CrAl2N3 (Pmmn) by WC (remark: not the ground state; doubtful) → density of states within about 0.4 eV of the Fermi energy 0.327 states/eV per atom, spin polarization ratio near the Fermi energy 51.86 %
NbHfP (Pnma) by LAK → density of states within about 0.4 eV of the Fermi energy 0.472 states/eV per atom